Computed values

According to harmonic transition-state theory on r2SCAN+rVV10//rev-vdW-DF2, the reaction Co(tmeda)Cl2* → Co(CH3N(CH3)CH2CHN(CH3)CH3)Cl2* + H* on Si-terminated CoSi2(111) precovered with 6.1 Co per nm² (1.49 nm² cell, tmeda: tetramethylethylenediamine) (remark: the same calculation in rev-vdW-DF2 missed its lab check on clean surfaces' barriers; an adsorbed state may be short-lived; the barrier may be too high, as the path starts above the reactants' lowest state; may be too fast, as any rise to the separated fragments isn't counted) has a log10 of the forward rate constant in s⁻¹ at 200 °C of -3.1, a log10 of the forward rate constant in s⁻¹ at 300 °C of -0.5 and a log10 of the forward rate constant in s⁻¹ at 400 °C of 1.3.

According to harmonic transition-state theory on RPBE//rev-vdW-DF2, the reaction Ni(acac)2* → Ni(CH3C(O)CHC(CH2)O)(acac)* + H* on Ni/Si-terminated NiSi(111) precovered with 3.9 I per nm² (1.54 nm² cell, acac: acetylacetonate) (remark: may be too fast, as any rise to the separated fragments isn't counted; the reactant is unbound in this method, so this means little) has a log10 of the forward rate constant in s⁻¹ at 200 °C of -1.4, a log10 of the forward rate constant in s⁻¹ at 300 °C of 1.2 and a log10 of the forward rate constant in s⁻¹ at 400 °C of 3.1.

According to harmonic transition-state theory on rev-vdW-DF2, the reaction CH3N(CH2)CH3* → CH3N(CH)CH3* + H* on Al-terminated D023-ZrAl3(110) (remark: this method missed its lab check on barriers) has a log10 of the forward rate constant in s⁻¹ at 200 °C of 0.4, a log10 of the forward rate constant in s⁻¹ at 300 °C of 2.6, a log10 of the forward rate constant in s⁻¹ at 400 °C of 4.1 and a log10 of the reverse rate coefficient in s⁻¹ per surface site at 300 °C, for unit coverages of the reacting species of 8.3.

At the harmonic transition-state theory on r2SCAN+rVV10//rev-vdW-DF2 level, the reaction SiH3Cl* → SiH2Cl* + H* on Si-terminated Mo3Si(110) precovered with 3.7 PF3 per nm² (1.35 nm² cell) (remark: the same calculation in rev-vdW-DF2 missed its lab check on clean surfaces' barriers; the layer rearranges into a higher form than its reference, and a lower one may exist) shows a log10 of the forward rate constant in s⁻¹ at 200 °C of 10.9, a log10 of the forward rate constant in s⁻¹ at 300 °C of 11.3, a log10 of the forward rate constant in s⁻¹ at 400 °C of 11.7, a log10 of the reverse rate coefficient in s⁻¹ per surface site at 300 °C, for unit coverages of the reacting species of 9.8 and a log10 of the probability of reaction per impinging gas molecule at 300 °C, provided the layer does not block it of 0.0.